Simulation summary

crystal, case, theory, remark, net W growth per cycle at 200 °C [atoms/nm²], net W growth per cycle at 300 °C [atoms/nm²]
"thermal ALD of W on W(110) from WBr5, then AlH3(N(CH3)3)", "doses: 10 Pa for 2 s then 100 Pa for 10 s, with 5 s purges", a mean-field microkinetic model on r2SCAN+rVV10//rev-vdW-DF2 (worse than guessing on published processes), "this model missed its lab check; saturation is unsure, as dense layers rebuild the surface; the cycles deposit an excess of the co-reactant's metal, off the film's composition, with solid WC favoured; the co-reactant alone keeps depositing its own metal", 19, 19